Crystal; Symmetry; Theory; Remark; Result
RbGeP; #160; GGA-PBEsol; without LO-TO splitting; top optical phonon 346 cm-1
strontium thorium lithium selenide (Sr₂ThLi₂Se₅); #12; GGA-PBEsol; -; energy of formation -1.7 eV/atom